DFT results

Task: estimate the r2SCAN+U result for CuFeV2O7 (C2).
Answer: bulk modulus K 113 GPa

Q: What does r2SCAN give for VCr2S4 (Pbam)?
A: The number of electrons in occupied 3d states per Cr atom is 4.8, the centre of gravity of the occupied Cr 3d states with respect to the Fermi energy is -3.05 eV, the number of electrons in occupied 3d states per V atom is 3.8, the centre of gravity of the occupied V 3d states with respect to the Fermi energy is -1.67 eV, the number of electrons in occupied 3p states per S atom is 4.7 and the centre of gravity of the occupied S 3p states with respect to the Fermi energy is -4.07 eV.